Si-site Sc (ScSi) in α-quartz silicon(IV) oxide (charge +1, spin 1, about C1 symmetry, nucleus: O with 1 Si at 1.60 Å and 1 Sc at 1.90 Å, 2.75 Å from the atom with the most spin) was studied in HSE06 (remark: a lower, rearranged state exists), where its ¹⁷O A-tensor eigenvalue of smallest magnitude equals -6.96 MHz, its ¹⁷O A-tensor eigenvalue of intermediate magnitude equals -7.83 MHz, its principal component of A(¹⁷O) with the largest absolute value equals -15.7 MHz and its A_iso^core(¹⁷O) equals 2.31 MHz. Hf-site Y (YHf) in m-hafnium(IV) oxide (charge 0, spin 1/2, about C1 symmetry, nucleus: O with 3 Hf at 2.05 to 2.16 Å, 2.62 Å from the atom with the most spin) was studied in HSE06 (remark: a lower, rearranged state exists), where its ¹⁷O A-tensor eigenvalue of smallest magnitude equals -0.16 MHz, its ¹⁷O A-tensor eigenvalue of intermediate magnitude equals -0.31 MHz, its principal component of A(¹⁷O) with the largest absolute value equals -44.1 MHz and its A_iso^core(¹⁷O) equals 12.3 MHz.